DFT results

Ga2PtCo (P4/mmm, tetragonal)
functional: DFT-r2SCAN
plasma frequency: 6.14 eV
rms Fermi velocity: 7.75 ×10⁵ m/s
resistivity times mean free path: 10.5 ×10⁻¹⁶ Ω m²
lowest plasma frequency: 5.53 eV
highest plasma frequency: 6.42 eV
resistivity times mean free path along best axis: 9.55 ×10⁻¹⁶ Ω m²

RuMg2Si2 (C2/m, monoclinic)
functional: DFT-r2SCAN
states at the Fermi level per eV per atom of its element (Ru 4d): 0.70
states at the Fermi level per eV per atom of its element (Si 3p): 0.35

Sn2Cu3Sr (C2/m, monoclinic)
functional: DFT-r2SCAN
interband ε2 (0.5 eV): 54
interband ε2 (0.75 eV): 32
interband ε2 (1 eV): 24
interband ε2 (1.25 eV): 18
interband ε2 (1.5 eV): 16
interband ε2 (2 eV): 13

Au2Ba3As4 (C2/m, monoclinic)
functional: r²SCAN+rVV10
elastic constant (C11): 84.2 GPa
elastic constant (C12): 32.9 GPa
elastic constant (C13): 27.7 GPa
elastic constant (C22): 139 GPa
elastic constant (C23): 28.9 GPa
elastic constant (C33): 85.4 GPa

La4GeSeS2 (P2/m, monoclinic)
functional: r²SCAN+rVV10
bulk modulus: 75 GPa

SnCuNb (Pnma, orthorhombic)
functional: DFT-r2SCAN
resistivity times mean free path along worst axis: 78.3 ×10⁻¹⁶ Ω m²

Au2Zn8Sn (C2/m), 119Sn Mössbauer spectrum
functional: DFT-r2SCAN
isomer shift against CaSnO3 or SnO2 (Sn): 2.91 mm/s
quadrupole splitting (Sn): -1.12 mm/s
field gradient Vzz (Sn): 13.5 ×10²¹ V/m²
field gradient's asymmetry (Sn): 0.08

PtNi2Na3O6 (C2/m, monoclinic)
functional: r²SCAN+U
states at Fermi level with spin-orbit coupling: 0.50 per eV per atom

HfTi2S (Cmcm)
functional: DFT-r2SCAN
states at the Fermi level: 0.60 per eV per atom

orthorhombic TNSe
functional: r²SCAN+rVV10
mean Bader basin volume (Ni): 12.2 Å³
mean Bader basin volume (Ta): 13.0 Å³
mean Bader basin volume (Se): 27.7 Å³

Y4SiI5 (C2/m)
functional: r²SCAN+rVV10
mean Bader charge (Y): 1.62 e
mean Bader charge (Si): -2.55 e
mean Bader charge (I): -0.79 e

NpCuRbS3 (Cmcm, orthorhombic)
functional: DFT-HSE06
calculated band gap: 2.0 eV

PuPbAg2Br8 (P-1, triclinic)
functional: r²SCAN+U
magnetic moment: 0.3 μB per atom

Pt2CaAs2 (P4/nmm, tetragonal)
functional: DFT-r2SCAN
states at the Fermi level per eV per atom of its element (Ca 3d): 0.33
states at the Fermi level per eV per atom of its element (Pt 5d): 0.45
states at the Fermi level per eV per atom of its element (As 4s): 0.071
states at the Fermi level per eV per atom of its element (As 4p): 0.48

NpNa2Cs2Te4 (C2/m, monoclinic)
functional: r²SCAN+rVV10
magnetic moment: 0.0 μB per atom

MnRb3Cl6 (P21/c, monoclinic)
functional: DFT-HSE06
calculated least direct gap: 1.81 eV

LaNi2SnSb (P4/nmm), 121Sb Mössbauer spectrum
functional: DFT-r2SCAN
isomer shift against InSb (Sb): 0.48 mm/s
quadrupole coupling (Sb): 8.26 mm/s
field gradient Vzz (Sb): -18.8 ×10²¹ V/m²
field gradient's asymmetry (Sb): 0.00

La8RuCu2 (C2/m)
functional: DFT-r2SCAN
plasma frequency: 2.42 eV
rms Fermi velocity: 2.62 ×10⁵ m/s
resistivity times mean free path: 24.2 ×10⁻¹⁶ Ω m²
lowest plasma frequency: 1.89 eV
highest plasma frequency: 2.72 eV
resistivity times mean free path along best axis: 20.2 ×10⁻¹⁶ Ω m²

Sc2PtCu2AuAl2 (P-4m2)
functional: DFT-r2SCAN
wavelength (dip in reflectance): 420 nm
reflectance (dip in reflectance): 32 %

ZrPu2Rb2Te6 (C2/m, monoclinic)
functional: r²SCAN+rVV10
nearest neighbours (Zr–Te): 2.93 Å
nearest neighbours (Pu–Te): 3.13 Å
nearest neighbours (Rb–Te): 3.61 Å

SeOF2 (seleninyl difluoride) (Pca21, orthorhombic)
functional: r²SCAN+rVV10
mean Bader charge (Se): 2.31 e
mean Bader charge (O): -1.08 e
mean Bader charge (F): -0.61 e

Zn12Sr (I4/mmm, tetragonal)
functional: DFT-r2SCAN
states at the Fermi level: 0.22 per eV per atom

Pd3Rh3Ta2 (Pmmm, orthorhombic)
functional: DFT-r2SCAN
mean interband ε2 from 800 to 2500 nm: 28

Bi3Sb2 (Cm, monoclinic)
functional: DFT-HSE06
calculated band gap: 0.0 eV